Simulation summary

Formula	Symmetry	Case	Method	Remark	Result
reaction Ti(N(CH3)2)4* → Ti(N(CH3)2)3* + N(CH3)2* on Si-terminated C54-TiSi2(111) precovered with 17.6 Ti per nm²	-	supercell area of 1.82 nm²	harmonic transition-state theory on r²SCAN+rVV10//rev-vdW-DF2	the same calculation in rev-vdW-DF2 missed its lab check on clean surfaces' barriers; the program warned about an electronic state; the barrier may be too high, as the path starts above the reactants' lowest state; may be too fast, as any rise to the separated fragments isn't counted	log10 of the forward rate constant in s⁻¹ (200 °C) 9.0; log10 of the forward rate constant in s⁻¹ (300 °C) 9.4; log10 of the forward rate constant in s⁻¹ (400 °C) 9.8
an isolated pair of neutral Al and Ti atoms	-	lowest electronic state found, relative to the separate atoms	scalar-relativistic r²SCAN	not checked against measurements; r2SCAN's free Ti atom has a configuration that isn't the lowest in CCSD(T)	interaction energy (1.4 Å apart) 12.48 eV; interaction energy (1.5 Å apart) 8.342 eV; interaction energy (1.6 Å apart) 5.511 eV; interaction energy (1.8 Å apart) 1.966 eV; interaction energy (2 Å apart) -0.193 eV; interaction energy (2.2 Å apart) -1.255 eV
amorphous GaZnO_x (Ga/Zn = 5/1)	-	Ga atom (with a share of the trapped electrons; neighbours O at 1.88, 1.90 and 1.91 Å; nearest metal Ga at 2.44 Å; 1.65 Å from the defect) at an O vacancy (charge 0; the missing O was bonded to 3 Ga; nearest metals Ga at 1.5 Å, Ga at 1.6 Å, Ga at 2.2 Å, Ga at 3.4 Å and Ga at 3.7 Å)	r²SCAN	such values missed their lab check; a learned potential made the glass	quadrupole coupling C_Q of ⁷¹Ga -32.6 MHz; field-gradient asymmetry η 0.25
amorphous GaZnO_x (Ga/Zn = 1/5)	-	O atom (neighbours Ga at 1.85 Å (which has 4 O), Ga at 1.89 Å (4 O), Ga at 1.97 Å (3 O); 3.5 Å from the defect) at an O vacancy holding one H (charge 0; as H on metal; the missing O was bonded to 1 Ga and 3 Zn; nearest metals Ga at 1.6 Å, Zn at 2.0 Å, Zn at 2.1 Å, Zn at 2.8 Å and Ga at 3.2 Å)	HSE06 on r²SCAN geometries	a learned potential made the glass; this form is never the stable one in HSE06	net s spin on the atom (in its PAW sphere) 0.006 electrons; net p spin on the atom (in its PAW sphere) 0.033 electrons
SiH4 on an isolated monolayer of WS2	-	not dissociated, surface concentration 0.72E14 cm-2	rev-vdW-DF2//r²SCAN+rVV10	not checked against measurements	adsorption energy (negative if bound) -0.19 eV
HfZrO4	Pc	Ga on Hf's site next to Si on Hf's site, polar orthorhombic phase, Hf and Zr in alternate (001) planes, charge -1, atom: Si with 4 O at 1.64 to 1.69 Å, part of the defect	HSE06 ΔSCF on r²SCAN geometries	such values missed their lab check; the frozen core may make Si's shifts 10 to 20% too large	core-level Si 2p binding-energy shift (relative to Si on Hf's site at charge 0) -0.40 eV
Co_i in amorphous SiO2	-	charge state q = +1, arithmetic mean over cells	r²SCAN	this method missed its lab check; a learned potential made the glass	barrier to migrate 10 Å from its lowest site 0.63 eV
germanium	Fd-3m	coherent twin boundary on (111), biaxially compressed by 2% in the plane, recurring with a period of 36 Å	HSE06 on r²SCAN geometries	not checked against measurements	theoretical band gap without the fault 0.692 eV
surface-hydroxylated m-HfO2(-111) (2.3 OH_t and 2.3 OH_br per nm²)	-	surface Hf atom (bonded to 6 O, and to N of the adsorbate; 1.6 Å below the adsorbate-free surface's top heavy atom) beside intact adsorbed pyridine, 0.76 nm⁻² coverage	HSE06 ΔSCF on r²SCAN+rVV10 geometries	its lab check passed, but had no case like this; less sure for a transition metal in a compound	core-level Hf 4f7/2 binding-energy shift (relative to the substrate's own line) 0.22 eV
wolfram	Im-3m	Cl_{i}	RPBE	not checked against measurements; may not be converged with the cell's size	formation energy relative to that of Cl's most stable site 3.68 eV
polar orthorhombic (Pca21) HfO2 with Sr on 3.12% of the cation sites and compensating vacancies on 1.56% of the O sites	-	-3% biaxially strained (111) film, disorder represented by a single Hf31SrO63 SQS, concerted polarization flip along the tetragonal pathway	LDA	not checked against measurements; the tetragonal structure is no minimum here, so the path may pass by others	switching barrier 59.3 meV per formula unit; energy of the reversed state relative to the start, with the dopants left in place 45.0 meV per formula unit; spontaneous polarization (half the charge switched along c) 57.2 μC/cm²
hydrogen-covered Si(001)-(2×1) surface, apart from the reaction site, with one gallium atom directly underneath that site	-	reaction SiH2Cl2(g) → SiH2Cl* + Cl* (dissociative adsorption) at the two atoms of one dimer (bare Si and bare Si), 2.36 nm² supercell	transition-state theory on rev-vdW-DF2//r²SCAN+rVV10	r2SCAN+rVV10 missed its lab check on barriers	log10 of the rate constant of crossing the barrier in s⁻¹ (from the adsorbed state, 800 °C) 10.3; log10 of the rate constant of crossing the barrier in s⁻¹ (from the adsorbed state, 1000 °C) 10.5
reaction Al(CH3)* → Al* + CH3* on Al-terminated Al3Ta(110)	-	-	RPBE//rev-vdW-DF2	-	activation barrier from the adsorbed reactant 0.62 eV
one N atom replacing one O atom in amorphous In-Ga-Zn oxide (In:Ga:Zn atomic ratio 2:1:1)	-	O site originally coordinated by two Ga at 1.86 and 1.90 Å and one In at 2.05 Å	HSE06	a learned potential made the glass; not checked against measurements, and a related check on crystals missed; a single hole may be bound too weakly; one site in one model	effective correlation energy U 0.90 eV
amorphous InZnO_x (In/Zn = 2/1)	-	In atom (bonded to 6 O; 3.69 Å from the defect) at an O vacancy (charge +2; the missing O was bonded to 3 In; nearest metals In at 2.2 Å, In at 2.2 Å, In at 2.8 Å, In at 3.3 Å and In at 3.6 Å)	r²SCAN	not checked against measurements; a learned potential made the glass; includes a lasting rearrangement of the glass; without the cell's charged background, about 0.2 eV higher per unit of positive charge; with the core hole its sign may differ	initial-state In 1s binding-energy shift (relative to its element's mean in the defect-free film) 0.06 eV; initial-state In 1s binding-energy shift (relative to the same atom without the defect) 0.24 eV
amorphous InGaZnO4 (cooled at 270 K/ps)	-	O atom (neighbours Ga at 1.87 Å (which has 4 O), Zn at 1.99 Å (4 O), Zn at 2.07 Å (4 O), Zn at 2.15 Å (6 O)), defect-free, quenched sample 4, 1 eV broadening, energy scale calibrated to ZnO's measured peak	r²SCAN with half a core hole	such values missed their lab check; a learned potential made the glass	onset of the O K-edge absorption (where the cross-section reaches 0.25 Mb) 532.36 eV; centroid of the O K-edge absorption (over 528 to 548 eV) 538.80 eV; peak energy of the O K-edge absorption (1st of 3 peaks) 535.4 eV; peak energy of the O K-edge absorption (2nd of 3 peaks) 537.7 eV; peak energy of the O K-edge absorption (3rd of 3 peaks) 546.2 eV